First-principles data

LiCdPS4 [I-4] / r2SCAN / ρ: 2.80 g/cm³ / energy relative to competing phases: -3 meV per atom / atomisation energy per atom: 3.30 eV atom⁻¹
cubic double perovskite Ba2ZnWO6 / r2SCAN / ρ: 7.67 g/cm³ / energy relative to competing phases: -17 meV per atom / atomisation energy per atom: 5.76 eV atom⁻¹
Ba3PCl3 [Pm-3m] / r2SCAN / ρ: 3.48 g/cm³ / energy relative to competing phases: 42 meV per atom / atomisation energy per atom: 4.26 eV atom⁻¹
RaMnGaN4 [I-4] / r2SCAN / ρ: 5.63 g/cm³ / energy relative to competing phases: 369 meV per atom / atomisation energy per atom: 4.04 eV atom⁻¹
YPd3Be2 [P6/mmm] / r2SCAN / ρ: 7.94 g/cm³ / energy relative to competing phases: 4 meV per atom / atomisation energy per atom: 4.72 eV atom⁻¹ / DOS at the Fermi level: 0.33 per eV per atom
Sr3LaSbTe3 [P4/mmm] / r2SCAN+rVV10 / ρ: 5.17 g/cm³ / energy relative to competing phases: 25 meV per atom / atomisation energy per atom: 4.43 eV atom⁻¹
LuTiNbO6 [Cm] / r2SCAN / ρ: 6.00 g/cm³ / energy relative to competing phases: 36 meV per atom
RbBaInI4 [Cc] / r2SCAN+rVV10 / ρ: 4.82 g/cm³ / atomisation energy per atom: 3.16 eV atom⁻¹
RbCa2RhH8 [P-3m1] / r2SCAN / ρ: 2.40 g/cm³ / energy relative to competing phases: 31 meV per atom / atomisation energy per atom: 2.94 eV atom⁻¹
RbMoO3F [Cm] / r2SCAN / ρ: 4.24 g/cm³ / energy relative to competing phases: 3 meV per atom / atomisation energy per atom: 5.06 eV atom⁻¹
Ba2AsCl [P63/mmc] / r2SCAN+rVV10 / ρ: 4.39 g/cm³ / energy relative to competing phases: 28 meV per atom / atomisation energy per atom: 4.21 eV atom⁻¹
KPd3ZnS2 [R-3m] / PBE / ρ: 4.80 g/cm³ / energy relative to competing phases: 122 meV per atom / atomisation energy per atom: 3.28 eV atom⁻¹ / DOS at the Fermi level: 0.28 per eV per atom
BaCdAlH [P4/nmm] / rev-vdW-DF2 / ρ: 4.90 g/cm³ / DOS at the Fermi level: 0.371 per eV per atom
Ta2BS2 [P-3m1] / r2SCAN+rVV10 / ρ: 8.77 g/cm³ / atomisation energy per atom: 6.89 eV atom⁻¹ / DOS at the Fermi level: 0.259 per eV per atom
BiNbO4 [I41/a] / r2SCAN / ρ: 7.56 g/cm³ / energy relative to competing phases: 25 meV per atom / atomisation energy per atom: 5.63 eV atom⁻¹; vs measured: BiNbO4 (phase not stated): density = 7.297 g/cm³ (from XRD lattice parameters)
LiBeBr3 [P42/mnm] / r2SCAN+rVV10 / ρ: 3.30 g/cm³ / energy relative to competing phases: 16 meV per atom / atomisation energy per atom: 3.36 eV atom⁻¹